We ran ωB97M-V/SMD//B3LYP-D4 with 12 explicit outer waters on [Bi(C3H4N2)2(H2O)6]³⁺(aq) (dodecahedral, singlet, ligand bound by 2 ring N, protonated at ring N ×2; ligand, in any protonation state: pyrazole) and found that its net IAO charge on the outer-sphere waters is 0.66 e.
When the neutral complex [TaO(C6H8N3O2)(OH)2] in water (octahedral, singlet, ligand bound by 1 amine N, 1 carboxyl O and 1 ring N, protonated at ring N; ligand, in any protonation state: L-histidinate) is calculated with ωB97M-V/SMD//B3LYP-D4 with 12 explicit outer waters, the net IAO charge on the outer-sphere waters is -0.12 e.